Simulation summary

| formula | space group | system | functional | remark | result |
|---|---|---|---|---|---|
| Mg atom inserted into amorphous W64B20N16 | - | relaxed from the largest voids, mean over sites | r2SCAN | a learned potential made the glass | net atomic charge of Mg from Bader analysis, saddle point of the easiest hop 1.62 e; Bader volume of Mg at the transition state of the easiest hop 4.7 Å³; Mg magnetic moment at the saddle point of the easiest hop 0 μB; shortest interatomic distance to Mg at the saddle point of the minimum-barrier jump 2.01 Å |
| β-Ga2O3 | C2/m | Cl on O's site next to Mg on Ga's site, charge +1, spin 1/2, on the O site with 3 Ga at a mean 1.91 Å and the Ga site with 6 O at a mean 2.00 Å, about C1 symmetry, nucleus: Mg with 5 O at 1.95 to 2.17 Å and 1 Cl at 2.40 Å, part of the defect, 2.17 Å from the atom with the most spin | DD-PBE0 on HSE06 geometries | the isotropic part lacks core polarization | ²⁵Mg isotropic hyperfine coupling constant 1.77 MHz; ²⁵Mg axial hyperfine parameter b (A∥ = a + 2b) -0.28 MHz |
| HCOOH* → COOH* + H* on Rh(211) precovered with 9.4 CO/nm² | - | 1.07 nm² cell | rev-vdW-DF2 | this method missed its lab check on clean surfaces' barriers; the layer rearranges into a higher form than its reference, and a lower one may exist; the barrier may be too high, as the path starts above the reactants' lowest state | ETS − E(separately adsorbed products) 0.84 eV |
| gallium zinc oxide (amorphous, 1 Ga per 2 Zn) | - | defect-free | LAK on r²SCAN geometries | such values missed their lab check; a learned potential made the glass | highest average absolute ⁶⁷Zn quadrupole coupling constant C_Q of 7 quenched models 26.3 MHz; 1σ variation of the mean ⁶⁷Zn C_Q magnitude across 7 quenched samples 2.0 MHz; mean size of the quadrupole coupling C_Q of ⁷¹Ga, mean over 7 quenched samples 15.2 MHz; gallium-71 mean absolute C_Q (min of 7 quenched samples) 14.0 MHz; mean size of the quadrupole coupling C_Q of ⁷¹Ga, highest of 7 quenched samples 16.9 MHz; 1σ quench-to-quench scatter of the mean absolute C_Q of ⁷¹Ga (7 quenched samples) 1.0 MHz |